Within GFN1-xTB (tight binding), PbSi9 [No. 44] is found to have a volume of 23.5 Å³ per atom.
Within LDA+U, Hf2PbSiO8 [Cmm2] (on the lattice of Hf2SnSiO8) is found to have a computed band gap of 1.65 eV.
Within AM05, AgP3O6 [No. 10] is found to have an electron effective mass of 1.76 electron masses.
Within r2SCAN+SOC, ZrSSe [No. 12] is found to have a computed smallest direct gap of 0.816 eV.
CaRu2P2 [No. 139] (constrained to the YbRu2P2 lattice) was studied in DFT (r2SCAN), where its lowest optical phonon at the zone centre (negative if imaginary) equals 168.9 cm⁻¹.
Ba2IrZnO6 [No. 225] ((001) biaxial strain, ε∥ = +2%, ε⊥ = 0) was studied in hybrid DFT (HSE06) (remark: not the ground state), where its magnetic moment equals 0.30 μB per atom.
Within DD-RSH-CAM, ScMoN3 [No. 40] ((100) biaxial strain, ε∥ = +4.5%, ε⊥ = 0) is found to have a computed band gap of 1.86 eV.
Within hybrid DFT (HSE06), Mg2Zn2SeTe3 [No. 115] is found to have a density of 4.484 g/cm³, a mean distance to the nearest neighbour of 2.656 Å, a lattice constant a of 4.362 Å, a lattice constant c of 12.48 Å and a mean distance from the Mg site to its 4 nearest neighbours of 2.769 Å.
Within hybrid DFT (HSE06), Ti6BP2 [No. 189] is found to have a volume of 13.8 Å³ per atom.
Ge5C [No. 4] (uniaxial strain ∥ [010]: +4.5%, transverse dimensions constant) was studied in AM05, where its computed band gap equals 0.00 eV.
SrMg2InSn [No. 107] was studied in MS1, where its volume equals 28.1 Å³ per atom.
WAs2 [C2/m] was studied in PET-OMat-S (machine-learned potential), where its lowest optical phonon at the zone centre (negative if imaginary) equals 123.5 cm⁻¹.
BaZn2Ge2 [No. 139] was studied in hybrid DFT (HSE06), where its volume equals 21.9 Å³ per atom.
MgGa2Se3Te [No. 1] was studied in DFT (PBEsol), where its volume equals 26.6 Å³ per atom.
BaSrCu2Zn2 [No. 164] was studied in PET-OMAD-S (machine-learned potential), where its shear modulus (Hill average) equals 15.78 GPa, its Young's modulus (Hill average) equals 42.06 GPa, its elastic constant C11 equals 74.43 GPa, its elastic constant C12 equals 33.94 GPa, its elastic constant C13 equals 31.17 GPa and its elastic constant C33 equals 46.79 GPa.
cubic perovskite BaSiO3 [No. 221] was studied in DFT (PBEsol), where its Poisson's ratio (Hill average) equals 0.224, its longitudinal speed of sound in a polycrystal equals 7.651 km/s, its transverse speed of sound in a polycrystal equals 4.561 km/s and its elastic Debye temperature equals 678.5 K.